HSE06 gives Cd5S4Te in No. 156 (on the lattice of Hg5S4Te) a calculated smallest direct gap of 0.619 eV. When CdS0.8Te0.2 (alloy, wurtzite, P63mc) is measured, the optical gap is 2.0 eV (film, direct allowed transition, optical transmission). HSE06 predicts that LiSrAs in No. 187 has a calculated smallest direct gap of 1.530 eV. sX-LDA gives AlB2N2P in I-4m2 (+1.5% uniaxial strain along [110]) a calculated smallest direct gap of 1.899 eV. RS-DDH gives Ba3Ti2O7 in No. 139 a calculated smallest direct gap of 3.759 eV. rev-vdW-DF2 gives Bi2S2Se in No. 166 (+0.8% uniaxial strain along [1-100]) a calculated smallest direct gap of 0.467 eV. r2SCAN gives Cs2Li4Br5Cl in No. 121 (+2.4% shear strain between [100] and [001]) a calculated smallest direct gap of 5.369 eV. HSE06 predicts that SnLa2TiO6 in No. 14 has a calculated smallest direct gap of 2.062 eV. r2SCAN gives ZnPbSn2P3Sb in No. 1 a calculated smallest direct gap of 0.806 eV.